Calculated properties

- polycrystal of Ag + 0.18% S with 80 nm grains separated by Σ5(310) boundaries: PBE with saddles Ea of silver at the coverage reached on annealing 0.382 eV, solute concentration in the bulk of the grains 0.018 at%, energy of the segregated relative to the unsegregated state -0.742 eV